Q: What does DFT-PBE give for MgSnO3 (space group Pnma)?
A: The computed minimum direct band gap is 1.989 eV.

Q: What does DFT-PBEsol give for Pr3InO (space group Pm-3m)?
A: The density of states N(E) averaged over approximately E_F ± 0.2 eV is 5.093 states/eV per atom, the spin polarization near the Fermi level is 88.83 % and the maximum atom-resolved spin moment is 2.064 Bohr magnetons.

Q: What does PET-OMAD-S+D3(BJ) (machine-learned potential) give for ScInGaAlS6 (space group R3)?
A: The volume is 18.8 Å³/atom.

Task: estimate the DFT-PBE result for stannite-type Cu2ZnSnS4 (+1.6% biaxial strain in the (001) plane).
Answer: out-of-plane strain normal to (001) -1.954 %